DFT results

Calculations on TiBrClI2 in Cmmm (1 + 1 superlattice) with HSE06+D3 yield a density of 4.216 g/cc, an average nearest-neighbor distance of 2.504 Å, an a of 8.507 Å, a lattice parameter b of 9.876 Å, a c lattice constant of 7.821 Å and a mean shortest distance from Br to any other atom of 2.392 Å.
Calculations on Mg2Y3Al in P-3m1 with MS1 yield a density of electronic states g(E) within roughly 0.4 eV on either side of the Fermi level of 0.768 states/eV per atom.